DFT results

At the optB88-vdW//rev-vdW-DF2 level, gamma-Ni31Si12 (remark: not checked against measurements) shows a harmonic formation free energy at 200 °C of -0.430 eV atom⁻¹, a harmonic formation free energy at 300 °C of -0.432 eV atom⁻¹ and a harmonic formation free energy at 400 °C of -0.434 eV atom⁻¹.
At the rev-vdW-DF2 level, TiCl2 (R3m) (remark: not checked against measurements) shows a Gibbs free energy of formation at 200 °C from solid Ti and Cl2 gas at 1 bar (harmonic approximation) of -1.419 eV atom⁻¹, a Gibbs free energy of formation at 300 °C from solid Ti and Cl2 gas at 1 bar (harmonic approximation) of -1.359 eV atom⁻¹ and a Gibbs free energy of formation at 400 °C from solid Ti and Cl2 gas at 1 bar (harmonic approximation) of -1.300 eV atom⁻¹.
According to RPBE//rev-vdW-DF2, MoCl5 (P-1) (remark: not checked against measurements; has imaginary modes; open d shells are described poorly without a U) has a Gibbs free energy of formation at 200 °C from solid Mo and Cl2 gas at 1 bar (harmonic approximation) of -0.419 eV atom⁻¹, a Gibbs free energy of formation at 300 °C from solid Mo and Cl2 gas at 1 bar (harmonic approximation) of -0.357 eV atom⁻¹ and a Gibbs free energy of formation at 400 °C from solid Mo and Cl2 gas at 1 bar (harmonic approximation) of -0.297 eV atom⁻¹.
At the optB88-vdW//rev-vdW-DF2 level, Nb3I8 (R-3m) (remark: not checked against measurements; open d shells are described poorly without a U) shows a Gibbs free energy of formation at 200 °C from solid Nb and I2 gas at 1 bar (harmonic approximation) of -0.571 eV atom⁻¹, a Gibbs free energy of formation at 300 °C from solid Nb and I2 gas at 1 bar (harmonic approximation) of -0.508 eV atom⁻¹ and a Gibbs free energy of formation at 400 °C from solid Nb and I2 gas at 1 bar (harmonic approximation) of -0.446 eV atom⁻¹.
At the rev-vdW-DF2 level, cubic ScB12 (remark: not checked against measurements) shows a harmonic formation free energy at 200 °C of -0.241 eV atom⁻¹, a harmonic formation free energy at 300 °C of -0.243 eV atom⁻¹ and a harmonic formation free energy at 400 °C of -0.245 eV atom⁻¹.
At the r2SCAN+rVV10//rev-vdW-DF2 level, WO2F2 (Cmcm) (remark: not checked against measurements; has imaginary modes) shows a harmonic-approximation Gibbs energy of formation, T = 200 °C, references solid W, p(O2) = 1 bar and p(F2) = 1 bar of -2.300 eV atom⁻¹, a harmonic-approximation Gibbs energy of formation, T = 300 °C, references solid W, p(O2) = 1 bar and p(F2) = 1 bar of -2.234 eV atom⁻¹ and a harmonic-approximation Gibbs energy of formation, T = 400 °C, references solid W, p(O2) = 1 bar and p(F2) = 1 bar of -2.168 eV atom⁻¹.
According to rev-vdW-DF2, Ti7Br16 (Pnnm) (remark: not checked against measurements; has imaginary modes; open d shells are described poorly without a U) has a Gibbs free energy of formation at 200 °C from solid Ti and Br2 gas at 1 bar (harmonic approximation) of -1.127 eV atom⁻¹, a Gibbs free energy of formation at 300 °C from solid Ti and Br2 gas at 1 bar (harmonic approximation) of -1.069 eV atom⁻¹ and a Gibbs free energy of formation at 400 °C from solid Ti and Br2 gas at 1 bar (harmonic approximation) of -1.013 eV atom⁻¹.
At the rev-vdW-DF2 level, Nb4C3 (Pm-3m) (remark: not checked against measurements; has imaginary modes) shows a harmonic formation free energy at 200 °C of -0.505 eV atom⁻¹, a harmonic formation free energy at 300 °C of -0.505 eV atom⁻¹ and a harmonic formation free energy at 400 °C of -0.506 eV atom⁻¹.